Crystal; System; Functional; Remark; d(Si–F) of the new bond in the product [Å]; Length of the new O-H bond in the product (shorter of two) [Å]; Length of the new O-H bond in the product (longer of two) [Å]
a-SiO2, surface OH number density = 4.1 per nm²; etch step (*O)3SiF + HF(g) → (*O)2SiF2 + *OH (HF breaking the Si-O back bond, with a neighbouring group of the surface as the proton's relay), at a site where one Si atom starts bonded to F at 1.59, O at 1.60, O at 1.63, O at 1.63 Å, 1.45 nm² cell; r²SCAN+rVV10; "one patch of a glass that a learned potential made; one site of one small amorphous model; the reference surface relaxed to a lower form; the surface is metastable, as it has a lower form"; 1.58; 0.96; 0.96